First-principles data

[r2SCAN+rVV10] short-circuited W(110)/Pca2_1-HfO₂(001)/W(110) heterostructure, 8 cation planes thick, bcc W strained to fit the film, abrupt single-domain model, polarization counted from cubic fluorite, with 1 O added for each outermost cation at its top interface, polarized away from the top interface, planes counted from the interface that the polarization points away from (remark: not checked against measurements): mean QTAIM charge of the cations in cation plane 7 = 2.65 e, mean QTAIM charge of the cations in cation plane 8 = 2.29 e
[r2SCAN+rVV10] short-circuited CoSi₂(001)/HfO₂(001)/CoSi₂(001) capacitor with a ferroelectric Pca2_1 film and Co-terminated electrodes, 8 cation planes thick, fluorite-type CoSi2 strained to fit the film, abrupt single-domain model, polarization counted from cubic fluorite, polarized from bottom to top, with one O moved from the film's outermost layer into the electrode at the top interface, one per 52 Å², neutral cell, planes counted from the interface that the polarization points away from (remark: not checked against measurements; the electrode is strained by up to 5.6%): mean QTAIM charge of the cations in cation plane 7 = 2.66 e, mean QTAIM charge of the cations in cation plane 8 = 2.31 e
[r2SCAN+rVV10] MFM capacitor at 0 V (ferroelectric: tetragonal P4mm PbTiO₃ (001), both electrodes: Cu (001)), 17-cation-plane film, TiO₂-ended, fcc Cu epitaxially strained to the film, abrupt interfaces, one polar domain, plane numbering starting at the tail of the polarization (remark: not checked against measurements; the electrode is strained by up to 8.7%): mean QTAIM charge of the cations in cation plane 7 = 2.31 e, mean QTAIM charge of the cations in cation plane 8 = 1.43 e, mean QTAIM charge of the cations in cation plane 9 = 2.31 e, mean QTAIM charge of the cations in cation plane 10 = 1.43 e, mean QTAIM charge of the cations in cation plane 11 = 2.31 e, mean QTAIM charge of the cations in cation plane 12 = 1.43 e
[r2SCAN+rVV10] short-circuited Rh(110)/Pca2_1-HfO₂(001)/Rh(110) heterostructure, 8 cation planes thick, fcc Rh strained to fit the film, abrupt single-domain model, polarization counted from cubic fluorite, polarized from bottom to top, with one O moved from the film's outermost layer into the electrode at the top interface, one per 79 Å², neutral cell, planes counted from the interface that the polarization points away from (remark: not checked against measurements): mean QTAIM charge of the cations in cation plane 7 = 2.65 e, mean QTAIM charge of the cations in cation plane 8 = 2.37 e